At the r²SCAN+rVV10 level, TlYS2 (R-3m) shows a magnetization M of 0.00 μ_B/atom.
At the PBEsol level, Cr2GaC MAX phase (P63/mmc) shows a rigidity modulus of 129 GPa and an elastic modulus (E) of 317 GPa.
According to r2SCAN, ordered Mg₀.₈Hg₀.₂S (I4/m, tetragonal) has a volume per atom of 18.5 Å³/atom.
At the PBEsol level, Sc₇Ge₂Te₂ (Imm2, orthorhombic) shows a density of 4.99 g/cm³, an E_hull (compound itself excluded from the hull) of 43 meV atom⁻¹ and a DOS at the Fermi level of 1.02 per eV per atom.
According to HSE06, La₃SbO₃ (C2/m, monoclinic) has a magnetization M of 0.00 μ_B/atom.
According to r2SCAN, cubic strontium disilicide has a rigidity modulus of 35 GPa and an elastic modulus (E) of 89 GPa.
At the r2SCAN level, a (010) slab of NiIrO₄ (Cmmm, orthorhombic) shows a specific surface energy of 0.77 J/m2.
At the HSE06 level, Sb₂Te₂S (R3̄m, rhombohedral) shows a theoretical direct gap E_g^dir of 0.47 eV and a theoretical band-gap energy (incl. SOC) of 0.16 eV.
According to r²SCAN+rVV10, AgBiP₂S₆ (P1̄, triclinic) has an energy change ΔE on losing sulfur as a solid of 0.51 eV per S atom and a weight loss as sulfur in the first decomposition step of 25.3 %.
According to r2SCAN, AlSi2P (I-42d) has a magnetization M of 0.00 μ_B/atom.
At the r2SCAN level, a (011̄2) slab of delafossite YCuO₂ (R3̄m, rhombohedral) shows an ionization energy of 4.57 eV.
At the r2SCAN level, a (113̄) slab of Ba₃MoO₆ (P2₁/c, monoclinic) shows an ionization energy of 5.24 eV.
At the r2SCAN level, Ti₃CS (Cmcm, orthorhombic) shows a magnetization M of 0.00 μ_B/atom.
According to r2SCAN, a (0001) slab of Zr₅Sn₄ (P6₃/mcm, hexagonal) has a specific surface energy of 1.53 J/m2.
At the r²SCAN+rVV10 level, a (310) slab of Hg₃BeTe₄ (P4̄3m, cubic) (remark: perhaps lowered by a distortion) shows a specific surface energy of 0.33 J/m2.
According to HSE06, rubidium hexafluoroscandate (Fm3̄m, cubic) has a theoretical direct gap E_g^dir of 8.40 eV.